Simulation summary

crystal & space group & case & theory & remark & result \\
\hline
Bi8Te3 & R-3m & - & r2SCAN+rVV10 & - & E$_f$ -0.12 eV atom⁻¹ \\
Ti6CN2O3 & C2/m & - & GGA-PBEsol & without LO-TO splitting & highest phonon wavenumber at q = 0 (without LO–TO splitting) 739 cm^-1 \\
Sn2Ge3Se4Te & Cm & - & PET-MAD-S 1.6 (machine-learned potential) & without LO-TO splitting & highest phonon wavenumber at q = 0 (without LO–TO splitting) 191 cm^-1 \\
RbNiInCl6(11-20) & P312 & 6.3 Å film & SOGGA & doubtful: it includes the strain energy of another functional's geometry & surface formation energy 0.18 J/m2 \\
cotunnite hafnium dioxide(0 1 0) surface & - & 9.9 Å thick film & GGA-PBEsol & - & surface formation energy 1.44 J/m2 \\
orthorhombic ordered In$_{0.4}$Ga$_{0.6}$P$_{0.8}$As$_{0.2}$ & Imm2, #44 & - & GGA-PBEsol & - & volume per atom 22.7 Å3/atom \\
hexagonal SnInTi$_4$C$_2$ & P$\bar{6}$m2, #187 & point defect V$_{Sn}^{×}$, 32-atom supercell & LAK & - & density of electronic states g(E) within roughly 0.4 eV on either side of the Fermi level 0.443 states/eV per atom \\
orthorhombic TeSeO$_4$ & Pmc2$_1$, #26 & - & HSE06+D3 & - & median photon energy of the optical transitions 8.490 eV \\
Co6Pd3PtNi6 & Fmm2 & - & r2SCAN meta-GGA & - & magnetic moment 1.11 Bohr magnetons per atom \\
tetragonal GaNiPdMn(1 0 0) surface & I$\bar{4}$m2, #119 & 3.8 Å thick film & HISS & doubtful & DOS spin polarization near E$_F$ 13.74 % \\
rhombohedral zirconium(IV) sulfide & R$\bar{3}$m, #166 & 2D sheet, 2 monolayers & MS2 & - & effective mass of electrons 0.51 m₀ \\
LaIr2In2 & I4/mmm & (100) surface, 8.6 Å film & r2SCAN meta-GGA & - & density of electronic states g(E) within roughly 0.2 eV on either side of the Fermi level 0.608 states/eV per atom \\
tetragonal Ga$_2$Ru$_2$Sc(1 0 0) surface & P4/mbm, #127 & 7.0 Å thick film & r2SCAN meta-GGA & - & average nearest-neighbour interatomic distance 2.524 Å; z$_{max}$ − z$_{min}$ of the slab's atomic positions 5.719 Å; smallest interatomic separation 2.484 Å \\
rhombohedral Ti$_4$Hf$_3$N$_7$ & R$\bar{3}$m, #166 & - & r2SCAN meta-GGA & - & E$_f$ -1.89 eV atom⁻¹ \\
orthorhombic Ni$_3$RuSi$_8$ & Fmmm, #69 & point defect In$_{Si}$, on 1 of 16 sublattice sites & optB88-vdW & - & density of electronic states g(E) within roughly 0.4 eV on either side of the Fermi level 0.269 states/eV per atom \\
TlSe-type TlInTe2 & I4/mcm & (101) surface, 8.1 Å film & rev-vdW-DF2 & doubtful: it includes the strain energy of another functional's geometry & surface formation energy 0.49 J/m2 \\